Relaxed structures from a DFT study of these cases:
- an O vacancy with added H near the interface of amorphous HfO2 on amorphous Al2O3
- an O vacancy near the interface of amorphous HfO2 on amorphous Al2O3

They can include metastable forms and reference structures, such as a clean host or a free molecule. Learned potentials proposed many of the starting structures, and made any amorphous part.

A periodic cell (Al52HHf40O157, charge +3), relaxed in r2SCAN:
250
Lattice="11 0 0 0 11 0 0 0 23.3476" pbc="T T T"
Al 3.321 7.173 0.028
O 0.75 4.514 0.145
Hf 0.063 6.549 0.244
Hf 1.202 9.487 0.305
Hf 4.684 2.275 0.435
O 9.665 3.098 0.505
O 3.767 5.458 0.547
O 2.441 0.15 0.58
O 7.105 7.26 0.638
Hf 8.164 1.861 0.796
Hf 4.495 10.01 1.028
O 10.053 8.226 1.143
Hf 8.066 8.94 1.051
O 1.782 7.624 1.197
O 4.407 7.836 1.371
O 8.59 10.997 1.482
O 7.488 4.984 1.575
O 0.956 1.905 1.674
Hf 5.392 5.795 1.798
O 6.321 9.824 1.782
O 4.413 1.115 2.03
O 5.069 3.738 1.965
O 10.194 5.626 2.022
Hf 0.04 3.732 2.102
O 0.889 9.895 2.334
O 7.083 1.784 2.664
Hf 2.305 0.683 2.75
O 3.471 9.899 2.831
O 1.693 4.36 2.911
Hf 2.912 7.955 3.083
Hf 10.672 8.387 3.115
O 8.453 9.043 3.149
Hf 8.473 5.284 3.299
Hf 7.407 10.892 3.31
O 3.957 6.269 3.372
O 9.538 3.484 3.533
O 6.613 6.467 3.488
Hf 5.266 2.579 3.65
O 1.175 7.213 3.643
O 3.432 1.809 4.129
O 9.434 6.998 4.162
O 7.082 4.012 4.349
O 1.212 0.837 4.448
O 8.918 0.556 4.527
Hf 2.589 5.034 4.462
O 4.501 4.18 4.576
Hf 7.47 7.966 4.705
O 6.306 9.763 4.655
Hf 8.364 2.527 5.043
O 10.764 9.173 4.969
O 6.413 1.616 5.243
O 3.163 8.228 5.255
Hf 5.785 5.563 5.449
Hf 10.712 0.112 5.493
O 1.797 3.511 5.54
O 7.799 6.092 5.717
O 5.736 7.58 5.827
O 1.326 6.065 5.863
Hf 2.554 1.633 6.042
Hf 4.702 9.351 5.971
Hf 10.451 7.241 6.065
O 4.128 0.277 6.163
O 10.258 2.081 6.181
O 10.073 5.14 6.175
O 8.552 8.685 6.206
O 3.869 5.602 6.561
O 1.403 0.042 6.859
O 4.231 2.783 6.858
O 8.126 3.199 6.92
Hf 0.666 4.242 7.041
Hf 2.619 7.163 7.076
Hf 5.626 1.318 7.244
O 0.867 8.264 7.272
O 6.295 5.06 7.4
O 9.9 10.667 7.445
Hf 8.406 5.149 7.481
Hf 7.951 9.867 7.642
O 5.883 10.096 7.641
O 7.676 0.86 7.706
O 3.672 8.761 7.822
O 1.622 2.504 7.856
O 9.547 7.007 7.86
Hf 9.432 1.849 8.078
Hf 4.612 4.275 8.145
O 1.546 5.658 8.34
O 10.101 3.869 8.439
Hf 0.679 9.992 8.391
O 4.09 0.916 8.849
O 5.9 2.761 8.878
O 4.012 6.092 9.306
O 0.001 0.856 9.403
O 8.514 9.275 9.419
Hf 4.307 9.931 9.388
O 8.369 5.561 9.543
O 3.282 3.628 9.599
Hf 2.142 1.739 9.679
O 2.172 10.511 9.728
Hf 9.506 7.345 9.868
O 8.866 2.225 10.009
O 0.286 8.521 9.971
O 5.836 8.515 10.05
Hf 2.181 5.199 10.158
O 0.973 3.644 10.482
Hf 9.509 4.098 10.523
O 5.839 10.967 10.517
Hf 5.442 1.924 10.67
Hf 4.706 7.096 10.878
O 3.43 8.688 10.915
O 10.623 5.968 10.954
Hf 7.321 9.659 11.106
Hf 10.151 0.974 11.322
O 3.603 1.66 11.279
O 5.231 4.105 11.27
O 8.485 7.9 11.517
Hf 1.454 9.077 11.575
O 1.224 1.44 11.69
H 4.349 4.222 11.651
O 8.246 0.331 11.768
O 3.109 6.047 11.84
O 8.171 4.407 12.008
O 10.197 2.858 12.101
O 6.246 6.505 12.076
O 10.878 10.178 12.123
Al 0.92 3.23 12.236
Al 6.508 4.755 12.27
O 6.393 2.107 12.574
Al 10.775 6.265 12.735
Al 2.705 1.262 12.785
O 1.084 7.507 12.811
Al 7.582 7.358 13.001
O 6.894 9.112 12.999
O 0.757 4.838 13.063
O 2.096 10.436 13.204
Al 8.051 1.398 13.305
O 2.287 2.968 13.376
O 9.121 6.279 13.52
O 4.207 0.638 13.611
O 9.805 0.836 13.64
Al 2.742 6.609 13.575
O 3.577 8.207 13.863
Al 0.268 10.748 13.902
O 6.631 4.608 13.997
Al 5.572 1.599 14.105
Al 8.417 4.577 14.075
O 8.601 2.837 14.289
O 4.385 5.857 14.343
Al 3.587 10.025 14.274
O 6.964 0.529 14.479
Al 1.532 4.14 14.696
O 6.789 7.308 14.726
Al 6.82 9.767 14.663
O 0.869 1.245 14.856
Al 10.196 2.171 14.909
Al 4.918 7.537 14.948
O 1.981 5.889 15.06
Al 5.338 4.618 15.167
O 5.159 9.495 15.243
O 10.793 9.678 15.207
O 10.804 3.882 15.285
O 5.169 2.802 15.371
O 8.197 9.226 15.628
O 8.442 5.241 15.829
O 3.054 10.828 15.77
Al 8.192 7.361 15.934
O 2.371 3.224 15.999
Al 2.175 1.369 16.053
O 9.97 7.129 16.202
O 9.642 1.245 16.312
Al 9.3 10.445 16.382
Al 10.245 5.238 16.454
Al 0.059 8.494 16.506
O 4.297 7.312 16.602
Al 2.304 6.301 16.811
O 5.828 4.915 16.882
Al 4.306 10.335 17.027
O 1.629 7.96 17.149
Al 5.5 2.396 17.153
O 7.238 2.877 17.329
Al 7.618 4.689 17.335
O 0.743 5.537 17.339
O 5.318 0.72 17.364
O 7.33 7.182 17.489
O 8.003 0.012 17.61
Al 8.506 1.69 17.562
O 10.347 9.724 17.635
O 2.502 1.568 17.75
Al 2.544 3.412 17.791
Al 5.575 7.616 17.787
O 3.198 5.194 17.901
O 9.605 4.415 17.951
O 5.491 9.333 17.99
O 2.936 10.095 18.212
O 4.415 3.175 18.417
Al 4.903 4.985 18.473
Al 2.099 8.68 18.706
Al 6.818 10.296 18.669
O 1.175 3.562 18.948
Al 0.169 5.058 19.02
O 9.108 2.091 19.136
O 7.605 5.147 19.071
O 5.301 6.6 19.173
Al 10.686 10.404 19.24
Al 2.677 0.53 19.267
Al 7.987 7.009 19.272
O 0.847 0.663 19.548
O 9.704 6.93 19.52
O 7.613 8.899 19.483
Al 8.817 3.874 19.597
O 0.667 9.016 19.693
O 1.106 6.275 19.973
O 3.053 7.937 19.956
O 6.688 0.462 20.094
Al 0.992 2.33 20.201
O 2.746 2.012 20.302
O 5.356 4.452 20.287
Al 3.976 3.224 20.405
O 9.44 10.814 20.39
Al 8.253 1.307 20.532
O 10.277 4.251 20.544
Al 10.994 7.579 20.463
O 3.771 10.663 20.551
Al 2.681 6.327 20.789
O 7.851 3.08 20.898
Al 5.716 6.12 20.988
O 7.259 7.011 21.013
O 2.983 4.549 21.138
Al 3.983 8.909 21.148
Al 7.247 8.759 21.193
Al 5.28 0.318 21.267
O 5.061 2.262 21.456
O 5.665 9.401 21.544
Al 6.379 3.517 21.659
O 4.321 6.989 21.734
O 0.474 2.424 21.915
Al 9.557 10.659 22.13
O 0.106 8.11 22.186
O 8.475 1.03 22.321
Al 10.381 3.884 22.331
O 6.373 5.127 22.439
O 8.405 9.326 22.426
O 1.944 6.359 22.453
O 9.456 5.571 22.723
O 3.129 8.986 22.798
Al 2.51 4.568 22.91
O 0.105 10.975 22.881
O 5.157 0.386 23.057
Al 1.343 1.542 23.276
O 6.612 2.744 23.323
O 2.817 2.799 23.253
Al 7.785 5.756 23.307

A periodic cell (Al52HHf40O157, charge +1), relaxed in r2SCAN:
250
Lattice="11 0 0 0 11 0 0 0 23.3476" pbc="T T T"
Al 3.323 7.15 0.036
O 0.736 4.505 0.151
Hf 0.034 6.542 0.262
Hf 1.167 9.487 0.331
Hf 4.682 2.265 0.436
O 9.652 3.07 0.511
O 3.765 5.441 0.543
O 2.398 0.149 0.555
O 7.048 7.22 0.658
Hf 8.148 1.824 0.774
Hf 7.996 8.926 1.026
Hf 4.46 9.987 1.018
O 9.966 8.194 1.139
O 1.666 7.606 1.268
O 4.38 7.823 1.378
O 8.569 10.964 1.456
O 7.469 4.958 1.607
O 0.956 1.917 1.681
O 6.287 9.826 1.77
Hf 5.357 5.818 1.863
O 4.383 1.105 2.024
O 5.053 3.733 1.974
O 10.176 5.611 2.032
Hf 0.026 3.739 2.131
O 0.789 9.914 2.332
O 7.034 1.745 2.592
O 3.365 9.894 2.736
Hf 2.318 0.723 2.761
O 1.647 4.366 2.997
Hf 10.556 8.442 3.107
O 8.417 9.031 3.141
Hf 2.821 7.961 3.161
Hf 8.442 5.267 3.346
O 3.832 6.247 3.319
Hf 7.385 10.882 3.34
O 6.568 6.417 3.526
Hf 5.314 2.6 3.648
O 9.548 3.475 3.566
O 1.033 7.284 3.87
O 3.443 1.905 4.12
O 9.405 6.995 4.171
O 7.097 3.942 4.367
O 8.973 0.547 4.465
O 1.271 0.816 4.471
Hf 2.671 4.937 4.525
O 4.578 4.226 4.611
O 6.249 9.693 4.576
Hf 7.471 7.925 4.729
O 10.69 9.176 5.012
Hf 8.421 2.492 5.08
O 3.234 8.354 5.1
O 6.491 1.533 5.171
Hf 10.747 0.115 5.516
O 1.824 3.476 5.612
Hf 5.854 5.494 5.658
O 7.853 6.008 5.702
Hf 10.878 7.19 5.927
O 5.745 7.504 5.872
O 4.184 0.259 6.038
O 1.64 6.026 6.03
Hf 4.71 9.306 5.963
Hf 2.636 1.626 6.095
O 10.267 2.015 6.217
O 10.301 5.168 6.168
O 8.364 8.783 6.219
O 4.035 5.511 6.811
O 1.451 0.052 6.858
O 4.354 2.814 6.918
O 8.221 3.266 6.905
Hf 5.678 1.264 7.176
Hf 0.822 4.271 7.2
O 1.104 8.227 7.267
Hf 8.588 5.196 7.467
Hf 2.82 6.965 7.534
O 9.96 10.591 7.467
O 7.788 0.9 7.608
O 6.463 5.077 7.591
O 5.931 10.14 7.622
Hf 7.978 9.903 7.692
O 9.729 7.085 7.751
O 1.662 2.491 7.878
O 3.774 8.751 7.861
Hf 9.503 1.882 8.136
O 10.177 3.892 8.446
Hf 4.855 4.167 8.445
Hf 0.734 9.945 8.354
O 3.933 0.84 8.635
O 1.545 5.669 8.576
O 5.987 2.487 8.805
O 0.004 0.861 9.4
O 3.894 6.344 9.362
Hf 4.389 9.997 9.389
O 8.538 5.608 9.521
O 8.498 9.17 9.461
Hf 2.282 1.704 9.628
O 3.301 3.636 9.674
Hf 9.581 7.383 9.74
O 2.16 10.441 9.743
O 0.317 8.527 9.923
O 8.969 2.33 10.102
O 5.853 8.496 10.104
O 6.04 0.034 10.286
O 0.886 3.796 10.506
Hf 2.276 5.273 10.488
Hf 9.701 4.202 10.626
O 5.814 4.039 10.718
Hf 5.669 2.001 10.78
Hf 4.536 7.266 11.058
Hf 7.318 9.669 11.094
O 3.801 1.545 11.214
O 10.503 6.139 11.157
O 3.687 9.158 11.152
Hf 10.236 1.043 11.354
O 2.42 7.097 11.537
Hf 1.581 9.088 11.492
O 1.374 1.502 11.574
H 3.936 5.371 11.556
O 8.677 7.961 11.705
O 8.295 0.324 11.758
O 10.964 10.244 12.047
O 8.328 4.583 12.136
Al 6.553 4.787 12.077
O 6.184 6.532 12.051
Al 1.115 3.261 12.225
O 10.377 2.935 12.257
Al 10.045 7.113 12.607
Al 2.821 1.19 12.704
O 6.455 2.033 12.675
O 1.55 4.994 12.795
O 6.75 9.128 12.961
Al 7.332 7.413 13.067
O 0.597 7.797 13.065
O 2.097 10.437 13.204
Al 8.08 1.284 13.364
O 2.359 2.797 13.44
Al 2.038 6.722 13.429
O 4.268 0.524 13.571
O 9.836 0.805 13.617
O 8.798 6.584 13.796
O 6.557 4.529 13.855
O 3.385 8.079 13.88
Al 0.295 10.706 13.888
Al 8.331 4.504 14.025
Al 5.604 1.456 14.154
O 8.591 2.779 14.294
Al 3.543 9.965 14.272
O 6.989 0.387 14.521
O 4.271 5.582 14.471
Al 1.756 4.2 14.623
Al 6.703 9.607 14.709
Al 10.25 2.182 14.84
O 6.52 7.368 14.751
O 0.843 1.212 14.881
Al 4.644 7.255 14.918
O 10.909 3.943 15.075
Al 5.358 4.445 15.139
O 1.845 5.988 15.089
O 10.746 9.661 15.201
O 5.027 9.503 15.283
O 5.219 2.642 15.427
O 8.174 9.124 15.573
O 3.035 10.863 15.749
O 8.429 5.143 15.769
Al 8.203 7.229 15.766
Al 2.171 1.397 16.016
O 2.415 3.255 15.999
O 9.971 7.055 16.201
O 9.641 1.237 16.255
Al 9.268 10.408 16.315
Al 10.306 5.198 16.379
Al 0.012 8.452 16.497
O 4.155 7.232 16.623
Al 2.314 6.306 16.822
O 5.826 4.84 16.861
Al 4.28 10.276 16.973
Al 5.518 2.31 17.219
O 1.572 7.942 17.177
Al 7.622 4.678 17.319
O 7.241 2.838 17.373
O 0.755 5.485 17.354
O 7.335 7.072 17.386
O 5.336 0.621 17.499
Al 8.535 1.664 17.525
O 7.977 10.998 17.538
O 10.296 9.697 17.614
O 2.482 1.569 17.728
Al 5.569 7.532 17.682
Al 2.522 3.411 17.795
O 9.599 4.375 17.892
O 3.179 5.164 17.948
O 5.46 9.239 17.9
O 2.917 10.074 18.187
O 4.412 3.129 18.424
Al 4.898 4.941 18.454
Al 6.714 10.322 18.558
Al 2.072 8.67 18.704
O 1.147 3.531 18.957
Al 0.147 5.034 19.011
O 9.136 2.034 19.115
O 7.612 5.119 19.06
O 5.317 6.569 19.116
Al 2.658 0.513 19.233
Al 7.961 7.006 19.204
Al 10.652 10.375 19.211
O 7.552 8.906 19.385
O 0.825 0.633 19.528
O 9.675 6.936 19.496
Al 8.8 3.825 19.561
O 0.64 9 19.693
O 1.062 6.243 20.004
O 3.019 7.911 19.953
O 6.658 0.423 20.07
Al 0.966 2.293 20.197
O 2.723 1.986 20.291
O 5.319 4.443 20.275
Al 3.945 3.21 20.403
O 9.414 10.763 20.378
Al 8.229 1.258 20.493
O 10.234 4.224 20.538
Al 10.957 7.564 20.463
O 3.737 10.636 20.536
O 7.8 3.019 20.824
Al 2.652 6.305 20.795
O 7.235 7.035 20.947
Al 5.72 6.114 20.951
O 2.949 4.529 21.149
Al 7.217 8.78 21.103
Al 3.954 8.882 21.144
Al 5.249 0.298 21.25
O 5.037 2.247 21.441
O 5.633 9.387 21.527
Al 6.365 3.497 21.626
O 4.312 6.968 21.716
O 0.46 2.409 21.915
Al 9.522 10.621 22.12
O 0.066 8.093 22.191
O 8.454 1.008 22.289
Al 10.36 3.873 22.337
O 6.411 5.112 22.378
O 8.345 9.305 22.397
O 1.937 6.363 22.474
O 9.428 5.542 22.738
O 3.095 8.95 22.809
Al 2.497 4.56 22.922
O 0.061 10.949 22.881
O 5.12 0.375 23.042
Al 1.328 1.542 23.283
O 6.602 2.737 23.296
O 2.81 2.791 23.26
Al 7.76 5.714 23.345

A periodic cell (Al52HHf40O157, charge +2, net moment 1 μB), relaxed in r2SCAN:
250
Lattice="11 0 0 0 11 0 0 0 23.3476" pbc="T T T"
Al 3.325 7.159 0.058
O 0.746 4.51 0.163
Hf 0.046 6.546 0.291
Hf 1.189 9.481 0.308
Hf 4.692 2.25 0.442
O 9.66 3.087 0.508
O 2.423 0.144 0.574
O 3.771 5.449 0.566
O 7.052 7.235 0.659
Hf 8.165 1.838 0.778
Hf 7.999 8.933 1.022
Hf 4.459 9.99 1.053
O 9.971 8.2 1.158
O 1.718 7.622 1.268
O 4.388 7.832 1.402
O 8.585 10.98 1.477
O 7.465 4.98 1.597
O 0.956 1.918 1.676
O 6.295 9.839 1.773
Hf 5.362 5.817 1.862
O 4.393 1.089 2.04
O 5.056 3.728 1.976
O 10.173 5.606 2.034
Hf 0.033 3.736 2.133
O 0.802 9.955 2.31
O 7.037 1.767 2.611
Hf 2.296 0.712 2.756
O 3.384 9.885 2.826
O 1.66 4.407 2.959
Hf 10.541 8.554 3.118
Hf 2.805 7.961 3.188
O 8.4 9.059 3.151
Hf 8.458 5.29 3.312
Hf 7.387 10.904 3.325
O 3.85 6.27 3.366
O 6.574 6.446 3.533
Hf 5.29 2.578 3.646
O 9.542 3.486 3.554
O 0.993 7.38 3.814
O 3.41 1.899 4.103
O 9.381 7.028 4.171
O 7.113 4.011 4.371
O 8.923 0.612 4.507
O 1.218 0.844 4.454
Hf 2.667 4.929 4.518
O 4.581 4.203 4.585
O 6.234 9.75 4.58
Hf 7.447 7.973 4.744
O 10.631 9.249 5.022
Hf 8.385 2.563 5.098
O 6.454 1.62 5.244
O 3.163 8.255 5.258
Hf 10.692 0.178 5.525
O 1.771 3.459 5.549
Hf 5.819 5.559 5.566
O 7.789 6.096 5.778
O 5.705 7.573 5.848
O 1.453 6.025 5.898
Hf 10.691 7.18 5.912
Hf 4.686 9.37 5.955
O 4.174 0.322 6.057
Hf 2.586 1.624 6.057
O 10.122 5.131 6.134
O 8.367 8.809 6.241
O 10.243 2.114 6.264
O 3.896 5.571 6.605
O 1.402 0.08 6.836
O 4.278 2.856 6.868
O 8.111 3.258 6.963
Hf 0.681 4.228 7.072
O 0.963 8.261 7.233
Hf 5.639 1.365 7.26
Hf 2.697 7.111 7.271
O 6.297 5.107 7.547
Hf 8.459 5.186 7.52
O 9.885 10.695 7.462
O 5.884 10.176 7.593
O 9.636 7.027 7.745
Hf 7.934 9.942 7.708
O 7.677 0.948 7.811
O 3.706 8.807 7.84
O 1.694 2.536 7.869
Hf 9.429 1.92 8.188
Hf 4.578 4.292 8.234
O 1.506 5.638 8.367
Hf 0.676 10.012 8.357
O 10.138 3.902 8.456
O 3.993 0.927 8.633
O 5.842 2.776 8.969
O 3.8 6.318 9.266
O 10.954 0.891 9.406
O 8.532 9.196 9.435
Hf 4.335 10.057 9.352
Hf 2.253 1.745 9.635
O 8.503 5.561 9.607
O 2.157 10.552 9.638
Hf 9.595 7.347 9.72
O 3.286 3.759 9.782
O 0.322 8.583 9.894
O 5.835 8.541 10.037
O 8.921 2.395 10.162
O 6.038 0.03 10.293
Hf 1.986 5.398 10.306
O 0.889 3.685 10.461
Hf 9.781 4.205 10.668
Hf 5.676 1.945 10.828
O 10.842 6.088 10.764
Hf 4.475 7.319 10.895
H 4.352 4.046 11.013
O 3.578 9.157 11.065
Hf 7.33 9.638 11.059
O 3.805 1.464 11.186
Hf 10.229 1.006 11.367
O 5.186 3.919 11.541
O 2.434 7.026 11.521
Hf 1.492 9.008 11.527
O 1.391 1.457 11.573
O 8.647 7.738 11.584
O 8.314 0.28 11.732
O 6.037 6.659 12.11
O 10.947 10.207 12.064
Al 1.151 3.221 12.21
O 10.409 2.846 12.257
O 9.195 5.089 12.532
Al 9.928 6.791 12.625
Al 2.823 1.143 12.697
O 6.489 1.913 12.697
O 1.488 4.937 12.795
Al 5.407 5.159 12.766
O 6.837 9.176 12.949
O 0.505 7.625 12.964
Al 7.326 7.452 13.063
O 2.076 10.392 13.207
Al 8.072 1.173 13.385
O 2.397 2.768 13.424
Al 1.982 6.645 13.393
O 4.251 0.5 13.594
O 9.822 0.726 13.648
O 6.67 4.539 13.862
O 3.3 8.035 13.877
Al 0.287 10.665 13.911
Al 8.428 4.417 14.027
O 8.786 7.083 13.978
Al 5.614 1.402 14.179
O 8.597 2.701 14.25
O 4.495 5.52 14.29
Al 3.497 9.941 14.277
O 6.974 0.328 14.581
Al 1.738 4.113 14.632
O 6.458 7.444 14.747
Al 6.7 9.538 14.742
Al 10.258 2.132 14.833
O 0.86 1.185 14.87
Al 4.636 7.345 14.889
O 10.927 3.887 15.097
O 2.002 5.886 15.064
Al 5.527 4.4 15.245
O 4.973 9.432 15.241
O 10.772 9.627 15.232
O 5.294 2.625 15.457
O 8.516 5.115 15.717
Al 8.315 7.305 15.738
O 8.146 9.162 15.703
O 3.028 10.825 15.769
Al 2.17 1.357 16.036
O 2.448 3.201 16.002
O 9.67 1.238 16.278
O 10.041 7.037 16.279
Al 10.343 5.182 16.383
Al 9.28 10.412 16.375
Al 0.06 8.447 16.537
O 4.192 7.112 16.575
Al 2.367 6.26 16.826
O 5.883 4.877 16.899
Al 4.285 10.237 16.978
O 1.631 7.907 17.184
Al 5.585 2.26 17.263
Al 7.706 4.779 17.342
O 0.815 5.434 17.335
O 7.285 2.87 17.392
O 7.416 6.976 17.359
O 5.374 0.566 17.503
O 8.024 0.033 17.611
Al 8.582 1.695 17.556
Al 5.63 7.457 17.629
O 10.339 9.695 17.642
O 2.51 1.535 17.744
Al 2.556 3.375 17.804
O 5.511 9.176 17.813
O 9.613 4.418 17.907
O 3.224 5.119 17.966
O 2.955 10.043 18.21
O 4.469 3.094 18.429
Al 4.94 4.91 18.492
Al 6.72 10.306 18.538
Al 2.105 8.639 18.722
O 1.165 3.507 18.957
Al 0.188 5.02 19.011
O 9.187 2.058 19.147
O 7.636 5.126 19.111
O 5.364 6.558 19.107
Al 7.987 7.004 19.233
Al 10.682 10.359 19.24
Al 2.682 0.49 19.256
O 7.547 8.883 19.371
O 9.694 6.965 19.531
O 0.853 0.615 19.552
Al 8.817 3.835 19.594
O 0.681 8.988 19.714
O 1.093 6.241 19.996
O 3.059 7.89 19.965
O 6.673 0.409 20.075
Al 0.984 2.278 20.205
O 2.743 1.977 20.298
O 5.324 4.44 20.293
Al 3.957 3.201 20.433
O 9.43 10.755 20.388
Al 8.245 1.252 20.495
O 10.259 4.245 20.548
Al 10.989 7.559 20.487
O 3.759 10.625 20.549
O 7.809 3.012 20.837
Al 2.675 6.295 20.812
Al 5.743 6.118 20.961
O 7.259 7.041 20.98
Al 7.241 8.789 21.102
O 2.961 4.52 21.171
Al 3.983 8.869 21.157
Al 5.272 0.283 21.265
O 5.054 2.239 21.463
O 5.658 9.383 21.533
Al 6.38 3.492 21.642
O 4.333 6.961 21.735
O 0.477 2.417 21.919
Al 9.544 10.631 22.13
O 0.1 8.106 22.215
O 8.473 1.013 22.299
Al 10.383 3.885 22.34
O 6.424 5.109 22.383
O 8.366 9.315 22.404
O 1.947 6.362 22.484
O 9.448 5.566 22.745
O 3.118 8.956 22.815
Al 2.507 4.56 22.941
O 0.091 10.962 22.878
O 5.128 0.358 23.058
Al 1.339 1.539 23.282
O 6.611 2.736 23.312
O 2.822 2.788 23.273
Al 7.771 5.739 23.329
